DFT results

We ran r2SCAN meta-GGA on CrWP<sub>2</sub> (Pmc2<sub>1</sub>) and found that its shear modulus G is 124 GPa, its modulus of elasticity in tension is 291 GPa, its Poisson's ratio (μ) is 0.17, its mass density is 9.01 g/cm³, its bulk modulus is 146 GPa and its universal elastic anisotropy index is 0.38.
When Zn<sub>4</sub>Cu (I4/m) is calculated with r2SCAN meta-GGA (remark: metallic, and in good metals electrons carry most of the heat), the bulk modulus divided by modulus of rigidity is 3.69, the longitudinal wave velocity is 4.25 km/s, the transverse sound velocity is 1.90 km/s, the mean sound speed is 2.14 km/s, the T<sub>Debye</sub> is 269 K and the κ<sub>ph</sub>,min is 0.80 W/m·K.
We ran r²SCAN+U on LaAcCr2O8 (I-4m2) and found that its N<sub>v</sub> at 300 K is 1e+20 cm⁻³, its valence-band separation E<sub>v1</sub> − E<sub>v2</sub> within the VBM spin channel is 2.23 eV and its splitting between the highest spin-up and highest spin-down valence states is 0.08 eV.
When MnCo<sub>5</sub>MgO<sub>12</sub> (P1) is calculated with r²SCAN+U+rVV10, the hole density-of-states effective mass is 7.8 m0, the N<sub>v</sub> at 300 K is 5.4e+20 cm⁻³ and the valence-band separation E<sub>v1</sub> − E<sub>v2</sub> within the VBM spin channel is 0.01 eV.
When Al<sub>2</sub>Ni<sub>7</sub>La<sub>3</sub> (R-3m) is calculated with r2SCAN meta-GGA (remark: metallic, and in good metals electrons carry most of the heat), the bulk modulus divided by modulus of rigidity is 2.73, the longitudinal wave velocity is 4.60 km/s, the transverse sound velocity is 2.29 km/s, the mean sound speed is 2.57 km/s, the T<sub>Debye</sub> is 303 K and the κ<sub>ph</sub>,min is 0.80 W/m·K.
We ran r2SCAN meta-GGA on Zn<sub>4</sub>CuLa<sub>5</sub> (P4/mmm) and found that its 5d-projected electron count per La site in the occupied bands is 2.6, its centre of gravity of the occupied La 5d states with respect to the Fermi energy is -1.63 eV, its 4f-projected electron count per La site in the occupied bands is 0.2, its centre of gravity of the occupied La 4f states with respect to the Fermi energy is -1.03 eV, its 3d-projected electron count per Cu site in the occupied bands is 9.7 and its centre of gravity of the occupied Cu 3d states with respect to the Fermi energy is -2.99 eV.
When GaAu<sub>6</sub>Cu<sub>5</sub> (Immm) is calculated with r2SCAN meta-GGA, the 4p-projected electron count per Ga site in the occupied bands is 2.6 and the centre of gravity of the occupied Ga 4p states with respect to the Fermi energy is -4.47 eV.
We ran r²SCAN+rVV10 on Bi<sub>5</sub>TiY<sub>3</sub> (P6<sub>3</sub>/mcm) and found that its unscreened intraband plasma energy is 3.08 eV, its minimum unscreened plasma energy over polarizations is 1.89 eV, its lowest plasmon energy ħω_pl is 15.00 eV, its solar energy absorption of an opaque layer is 44 %, its T<sub>vis</sub> of a 10 nm film is 21 % and its hyperbolic bandwidth is 0.00 eV.
When CdTlNaF<sub>6</sub> (P4<sub>2</sub>nm) is calculated with r2SCAN meta-GGA, the effective mass of electrons is 0.59 m0.
When C<sub>16</sub>H<sub>16</sub>CoN<sub>2</sub>O<sub>4</sub> (P-1) is calculated with r²SCAN+rVV10, the band gap pressure coefficient is -27.6 meV/GPa, the theoretical V(dE_g/dV) is 0.49 eV, the theoretical volume deformation potential of the minimum direct band gap is 0.45 eV, the logarithmic volume derivative of the magnetic moment is 0.00 and the bulk modulus is 17.6 GPa.
We ran r²SCAN+rVV10 on NpLiCl<sub>6</sub> (C2/m) and found that its V/N is 25.8 Å3/atom.
We ran r²SCAN+rVV10 on La<sub>6</sub>As<sub>2</sub>Te<sub>3</sub>S (C2/m) and found that its average partial charge on lanthanum by Bader partitioning is 1.56 e, its average partial charge on arsenic by Bader partitioning is -1.83 e, its average partial charge on tellurium by Bader partitioning is -1.36 e and its average partial charge on sulfur by Bader partitioning is -1.62 e.